{"compound": "wurtzite GaN", "space_group": "P63mc", "system": "As on N's site next to interstitial N, net spin 1 μB at charge 0 and 0 μB at charge -1", "method": "HSE06", "remark": "the pair isn't bound at some charges", "(0/1-) defect level above the top of the valence band [eV]": 2.77, "(0/1-) defect level below the bottom of the conduction band [eV]": 0.44}
{"compound": "wurtzite AlN", "space_group": "P63mc", "system": "Ge on Al's site next to Sc on Al's site, in its lowest form at each charge", "method": "HSE06", "remark": "its two charges lie on unlike sites or axes; not checked against measurements", "(1+/1-) defect level above the top of the valence band [eV]": 4.61, "pressure derivative of the (+1/-1) level position above the valence-band maximum [meV/GPa]": 22, "pressure coefficient of EC − ε(+1/-1) [meV/GPa]": 22}
{"compound": "monoclinic HfO2", "system": "Sn(Hf)–Ta(Hf) center, M_tot = 0 μ_B at q = -1, M_tot = 1 μ_B at q = -2, metastable state at q = -1", "method": "HSE06", "(1-/2-) defect level above the top of the valence band [eV]": 4.96, "(1-/2-) defect level below the bottom of the conduction band [eV]": 0.76}
{"compound": "alpha-Al2O3", "system": "Re(Al), net magnetization 1 μB (q = +3), 2 μB (q = +2)", "method": "HSE06", "(3+/2+) defect level above the top of the valence band [eV]": 1.16, "(3+/2+) defect level below the bottom of the conduction band [eV]": 6.95}